Calculated properties

Interstitial B in zinc-blende SiGe (space group F-43m) (an ordered alloy, charge +1, C3v symmetry, local vibrational mode: the highest of 3 found about its light atoms) was studied in HSE06 at r2SCAN's lattice (remark: the structure may be metastable in r2SCAN; further local modes may be missing), where its harmonic wavenumber (64-site cell, one k-point) equals 727 cm-1. Within HISS, V_N near the Si3N4/GaN interface on the polar faces of GaN (a-Si3N4/GaN(000-1) N-face, interface 2, 1.4 Å into the a-Si3N4, site bonded to 3 Si) (remark: one site in one model; not converged with the cell's size; the same calculation in HSE06 missed its lab check) is found to have a transition level above valence band of GaN (+1/-1) of 3.11 eV. Within r2SCAN+rVV10, the band of the Hf-O stretch of OH bonded to Hf (mixed with the torsion of OH bonded to Hf; one mode per cell) at the reacting site before the step O-H* + SiMe3Cl → O-SiMe3* + HCl on hydroxylated m-HfO2(-111) surface (OH coverage: 2.3 nm⁻² terminal, 2.3 nm⁻² bridging) (in-plane cell area of 1.3 nm²) (remark: not checked against measurements) is found to have an infrared intensity (per cell, field normal to the surface) of 2.7 km/mol. C on Ge's site in alpha-quartz GeO2 (space group P3121) was studied in DFT-r2SCAN, where its Bader charge of the C atom (defect charge 0) equals 2.22 e. The reaction Hf(NMe2)4 → Hf(NMe2)3* + NMe2* (Hf(NMe2)4 = tetrakis(dimethylamido)hafnium) on clean ruthenium (0001) surface (A = 1.01 nm² per cell) was studied in optB88-vdW//r2SCAN+rVV10 (remark: not checked against measurements), where its reaction energy (from the separated reactants to the adsorbed products) equals -3.22 eV. the gas-phase reaction Al(CH3CH(CH2)CH3)Br2 → Al(CH3)Br2 + CH3CHCH2 was studied in rev-vdW-DF2//PBE0-D3(BJ) (remark: not checked against measurements), where its reaction enthalpy at 298 K equals 75.8 kJ/mol. Within HSE06 on r2SCAN+rVV10 geometries, monoclinic (P21/c) HfO2 with Y on 6.25% of the cation sites and compensating vacancies on 1.56% of the O sites, with the dopants filling adjacent cation planes in turn, normal to the polar phase's b axis (stress-free, Hf30Y2O63 cell) (remark: not checked against measurements) is found to have a calculated band gap (counting any defect levels) of 5.2 eV. Within r2SCAN ΔSCF on r2SCAN+rVV10 geometries, an In atom (in C2H6In; bonded to 2 C, and to O of the surface) of reacted InMe3 (split into C2H6In (on O) and CH3 (on Si)) on dehydrated a-SiO2 (strained, exposed Si sites, 1.4 free OH nm⁻²) (adsorbate coverage of 0.69 per nm²) (remark: not checked against measurements; one small patch, and a learned potential made the glass; the surface is metastable, as it has a lower form; other products may be lower) is found to have a core-level In 3d5/2 binding-energy shift (relative to In bonded to 3 C in gaseous InMe3) of 0.57 eV, an initial-state part of the In 3d5/2 shift (relative to In bonded to 3 C in gaseous InMe3) of 1.22 eV and a final-state (screening) part of the In 3d5/2 shift (relative to In bonded to 3 C in gaseous InMe3) of -0.65 eV. Within harmonic transition-state theory on r2SCAN+rVV10//rev-vdW-DF2, the reaction Mo(CH2CHCCH2)* → Mo* + CH2CHCCH2* on Mo(110) (remark: the same calculation in rev-vdW-DF2 missed its lab check on barriers; a bond is so stretched that an adsorbate may be little more than its pieces) is found to have a log10 of the forward rate constant in s⁻¹ (200 °C) of 9.5, a log10 of the forward rate constant in s⁻¹ (300 °C) of 10.0 and a log10 of the forward rate constant in s⁻¹ (400 °C) of 10.3. Within rev-vdW-DF2, the reaction Mo((CH3)3CN)2(N(CH3)2)(NH)* + H* → Mo((CH3)3CN)2(NH)* + HN(CH3)2* on Mo/N-terminated β-Mo2N(001) (remark: this method missed its lab check; the program warned about an electronic state; the saddle is only one stage's, and another may be higher; DFT didn't follow the whole path) is found to have an activation barrier from the separately adsorbed reactants of 1.64 eV. Within scalar-relativistic LDA, an isolated pair of neutral Mg and Ta atoms (lowest electronic state found, relative to the separate atoms) (remark: not checked against measurements) is found to have an interaction energy (0.6 Å apart) of 686.1 eV, an interaction energy (0.7 Å apart) of 396.0 eV and an interaction energy (0.8 Å apart) of 244.4 eV. gaseous SiMe3(O2CH)⁺ (doublet, cation of: (formato)trimethylsilane) was studied in ωB97X-D3(BJ), where its shortest Si-C distance (center to ligand) equals 1.834 Å, its longest Si-C distance (center to ligand) equals 2.432 Å, its shortest Si-O distance (center to ligand) equals 1.795 Å, its longest Si-O distance (center to ligand) equals 1.877 Å, its smallest C-Si-C angle equals 91 degrees and its largest C-Si-C angle equals 126 degrees. Within DFT (LDA), polar orthorhombic (Pca21) HfO2 with Y on 6.25% of the cation sites, Si on 3.12% of the cation sites and compensating vacancies on 1.56% of the O sites (stress-free, one quasi-random Hf29Y2SiO63 cell) (remark: not checked against measurements) is found to have a mean optical permittivity of 5.03. Within RPBE//rev-vdW-DF2, the PO(a) → O(a) + P(a) dissociation step on the Rh(111) facet is found to have an activation barrier from the adsorbed reactant of 1.62 eV. Magnesium at the tellurium position in alpha-tellurium dioxide (space group P41212) was studied in DD-RSH-CAM (remark: the host's gap may be too wide), where its transition level above valence band (0/-2) equals 1.56 eV and its transition level below conduction band (0/-2) equals 3.37 eV. Within B2GP-PLYP-D3(BJ)//ωB97X-D3(BJ), the gas-phase dissociative electron attachment e⁻ + Zn(OH)(dmap) → Zn(OH)⁻ + dmap (dmap: 1-dimethylamino-2-propoxo) (remark: not checked against measurements) is found to have a thermochemical threshold energy at 0 K of 2.88 eV. the He + Si system (two neutral atoms in free space) (lowest-energy electronic solution found, vs. two non-interacting atoms) was studied in scalar-relativistic MP2 (remark: not checked against measurements), where its interaction energy (2 Å apart) equals 0.290 eV, its interaction energy (2.2 Å apart) equals 0.144 eV, its interaction energy (2.4 Å apart) equals 0.064 eV and its interaction energy (2.6 Å apart) equals 0.023 eV. A vacancy of Ti in anatase TiO2 (space group I41/amd) (charge 0, spin 1, about C1 symmetry, nucleus: O with 3 Ti at 1.87 to 2.15 Å, 3.53 Å from the atom with the most spin) was studied in PBEsol on HSE06 geometries (remark: the state is in doubt), where its isotropic ¹⁷O hyperfine coupling a equals -1.25 MHz, its axial ¹⁷O hyperfine coupling b (A∥ = a + 2b) equals -1.48 MHz, its quadrupole coupling eQVzz/h of ¹⁷O equals -2.19 MHz and its net spin on the atom (in its Voronoi cell) equals 0.017 electrons. Within RPBE//rev-vdW-DF2, NHCH2CH2N on Al/Ni-terminated NiAl(110) (remark: the same calculation in rev-vdW-DF2 missed its lab check) is found to have a formation energy (against NH3(g), CH4(g) and H2(g)) of 3.21 eV. An O atom (bonded to 1 In, 2 Ga and 1 Zn; 3.93 Å from the defect) at an O vacancy holding two H (charge +2; as one H on metal and a hydroxyl; the missing O was bonded to 2 In and 1 Zn; nearest metals In at 2.1 Å, In at 2.1 Å, Zn at 2.6 Å, Zn at 3.6 Å and Zn at 3.6 Å) in InGaZnO4 in a low-density amorphous state at 5.53 g/cm³ was studied in DFT-r2SCAN (remark: not checked against measurements; a learned potential made the glass; without the cell's charged background, about 0.2 eV higher per unit of positive charge; with the core hole its sign may differ), where its initial-state O 1s binding-energy shift (relative to its element's mean in the defect-free film) equals 0.10 eV and its initial-state O 1s binding-energy shift (relative to the same atom without the defect) equals 0.17 eV. Iron at the carbon position in 3C-silicon carbide (charge state +2, 2 unpaired electrons, off-site Fe resembling a vacancy-interstitial pair, free-carrier scattering neglected, defect concentration 1 × 10²⁰ cm⁻³) was studied in r2SCAN + T-matrix and Boltzmann transport (remark: this method missed its lab check on dopants that give free carriers; the defect's scattering is probably a little low; leaves out scattering by the defect's spin or reorientation; may not be converged in the phonon mesh), where its lattice thermal conductivity at 300 K (free paths limited by boundaries to 20 nm) equals 26.9 W/(m K), its lattice thermal conductivity at 300 K (free paths limited by boundaries to 100 nm) equals 52.5 W/(m K) and its lattice thermal conductivity at 300 K (free paths limited by boundaries to 1000 nm) equals 81.0 W/(m K). tetragonal (P42/nmc) ZrO2 with Gd on 12.5% of the cation sites, Si on 6.25% of the cation sites and compensating vacancies on 3.12% of the O sites (stress-free, one quasi-random Zr26Gd4Si2O62 cell) was studied in DFT (LDA) (remark: not checked against measurements; the tetragonal cell is distorted, and is tetragonal only on average), where its mean optical permittivity equals 5.27. Within ωB97M-V without VV10//ωB97X-D3(BJ), gaseous GaBr3(NCMe) (name: (acetonitrile)tribromogallium) is found to have a dipole moment of 9.36 D. Within transition-state theory on ωB97M(2)//PBE0-D3(BJ), the gas-phase reaction SeH(OH) → Se + H2O (remark: not checked against measurements; the products need a change of spin) is found to have a log10 of the high-pressure rate constant in s⁻¹ (200 °C) of -6.6, a log10 of the high-pressure rate constant in s⁻¹ (300 °C) of -3.2 and a log10 of the high-pressure rate constant in s⁻¹ (400 °C) of -0.7.